With DFT-r2SCAN, we obtain for BaPt2Al3 (Cmcm) a colour CIELAB (L*) of 76, a colour CIELAB (a*) of 2, a colour CIELAB (b*) of 5 and a colour CIELAB (C*) of 5.
Calculations on ZrCu$_3$Al$_2$ (P6/mmm, no. 191) with DFT-r2SCAN yield a quadrupole coupling size (Cu) of 16.4 MHz, a highest NQR line (Cu) of 8.20 MHz, a field gradient Vzz (Al) of -1.61 ×10²¹ V/m², a field gradient's asymmetry (Al) of 0.00, a quadrupole coupling size (Al) of 5.71 MHz and a highest NQR line (Al) of 1.71 MHz.
With DFT-HSE06, we obtain for ReCeK<sub>2</sub>O<sub>6</sub> (P4mm) a computed least direct gap of 1.32 eV.
Calculations on C$_{10}$H$_8$Cu$_3$I$_3$N$_2$S (P-1, no. 2) with r²SCAN+rVV10 yield an electron density of states mass of 6.0 m_e, an effective density of conduction states at 300 K of 3.7e+20 per cm³, a distance to the next conduction band of 0.00 eV, a hole mass of 7.2 m_e, a hole density of states mass of 10 m_e and an effective density of valence states at 300 K of 8.5e+20 per cm³.
With r²SCAN+rVV10 shifted to the HSE06 gap, we obtain for UFr<sub>4</sub>Se<sub>4</sub> (I-42m) a refractive index at long wavelengths of 1.91, an electronic permittivity of 3.66, a refractive index at 589 nm of 1.97, a birefringence at long wavelengths of 0.015, a birefringence at 589 nm of 0.017 and a Abbe number of 20.
With DFT-r2SCAN, we obtain for NbFeB3 (Cmcm) a mean Bader charge (Nb) of 1.46 e, a mean Bader charge (Fe) of 0.49 e and a mean Bader charge (B) of -0.65 e.
Calculations on Li$_2$Th(AsO$_4$)$_2$ (P2$_1$/c, no. 14) with DFT-r2SCAN yield a distance to the next valence band of 0.00 eV.
Calculations on La4AsNSe2 (P2/m) with r²SCAN+rVV10 yield a plasma frequency of 3.03 eV, a rms Fermi velocity of 4.93 ×10⁵ m/s, a resistivity times mean free path of 27.8 ×10⁻¹⁶ Ω m², a lowest plasma frequency of 2.86 eV, a highest plasma frequency of 3.23 eV and a resistivity times mean free path along best axis of 24.3 ×10⁻¹⁶ Ω m².
With DFT-r2SCAN, we obtain for Cu$_3$Au$_3$Zn (P6$_3$/m, no. 176) an interband ε2 (0.5 eV) of 53, an interband ε2 (0.75 eV) of 28, an interband ε2 (1 eV) of 24, an interband ε2 (1.25 eV) of 30, an interband ε2 (1.5 eV) of 16 and an interband ε2 (2 eV) of 9.0.
With DFT-r2SCAN, we obtain for La8Rh5Ag (I-4) an electrons per atom (filled shells, La 5d) of 2.1, a band centre from the Fermi level (filled shells, La 5d) of -2.06 eV, an electrons per atom (filled shells, La 4f) of 0.2, a band centre from the Fermi level (filled shells, La 4f) of -1.99 eV, an electrons per atom (filled shells, Rh 4d) of 8.4 and a band centre from the Fermi level (filled shells, Rh 4d) of -2.46 eV.
With DFT-r2SCAN, we obtain for 4H hexagonal perovskite BaRhO$_3$ a site moments (Rh) of 0.53 μB.
With DFT-r2SCAN, we obtain for Zr5ZnAl3 (P63/mcm) an elastic constant (C11) of 216 GPa, an elastic constant (C12) of 71.8 GPa, an elastic constant (C13) of 52.2 GPa, an elastic constant (C33) of 195 GPa and an elastic constant (C44) of 53.8 GPa.
Calculations on BaNiSc$_2$S$_4$ (Cmcm, no. 63) with DFT-r2SCAN yield a field gradient Vzz (Ba) of -6.52 ×10²¹ V/m², a field gradient's asymmetry (Ba) of 0.26, a quadrupole coupling size (Ba) of 37.2 MHz, a highest NQR line (Ba) of 18.8 MHz, a field gradient Vzz (Ni) of 2.84 ×10²¹ V/m² and a field gradient's asymmetry (Ni) of 0.07.
With r²SCAN+U, we obtain for Na$_2$AlCrO$_4$ (P2/m, no. 10) a net moment of 0.00 μB/atom.
With r²SCAN+rVV10, we obtain for Rb3Bi3NpS8 (R-3m) an energy of formation of -1.12 eV/atom.
Calculations on CuTaO$_3$F (P-1, no. 2) with DFT-r2SCAN yield an elastic constant (C44) of 38.0 GPa, an elastic constant (C55) of 39.5 GPa, an elastic constant (C66) of 60.0 GPa, an elastic constant (C14) of 3.4 GPa, an elastic constant (C15) of 9.7 GPa and an elastic constant (C16) of -32.0 GPa.
With r²SCAN+rVV10, we obtain for Tl$_2$Np$_3$SnS$_8$ (R3m, no. 160) an energy above hull of 149 meV/atom, a cohesive energy of 4.65 eV/atom, a density of 5.81 g/cm³ and a formation energy with spin-orbit coupling of -1.234 eV/atom.
With r²SCAN+rVV10, we obtain for Ba$_2$RuCuN (P4/mmm, no. 123) a bulk modulus of 65 GPa.
With DFT-HSE06, we obtain for Pb(VO)$_2$(PO$_4$)$_2$ (P2$_1$/c, no. 14) a sizes of the largest moments within atomic spheres (V) of 0.72 μB.
With DFT-r2SCAN, we obtain for Rb$_2$HPO$_4$ (P2$_1$, no. 4) a nearest neighbours (H–O) of 1.00 Å, a nearest neighbours (P–O) of 1.51 Å and a nearest neighbours (Rb–O) of 2.76 Å.
Calculations on RaHgF$_5$ (Immm, no. 71) with DFT-r2SCAN yield an energy of formation of -2.42 eV/atom.
Calculations on NbRu (P4/mmm, no. 123) with DFT-r2SCAN yield a unscreened plasma energy of free electrons of 7.17 eV, a lowest plasmon of 10.47 eV, a sunlight absorbed by an opaque piece of 37 %, a daylight through a 10 nm film of 13 %, a width of hyperbolic range of 0.00 eV and a mean interband ε2 from 800 to 2500 nm of 24.
With DFT-r2SCAN, we obtain for the 99Ru Mössbauer parameters of CrRu$_5$ (Cm, no. 8) a mean isomer shift against Ru metal of 0.06 mm/s.
With DFT-r2SCAN, we obtain for HfZr$_2$NiRu$_2$Al$_3$ (Amm2, no. 38) an interband ε2 (3 eV) of 18 and an interband ε2 (5 eV) of 9.0.